## Cs₂RbKCd₄P₄ (C2/m), (010)-plane biaxial strain: +2%, cell clamped out of plane
HSE06 results
theoretical direct gap E_g,dir: 0.843 eV

## zirconium platinum nickel silicide (Zr₃Pt₂NiSi₃) (P3m1), cell parameters taken from Ti₃Pt₂NiSi₃
DD-RSH-CAM results
theoretical direct gap E_g,dir: 1.554 eV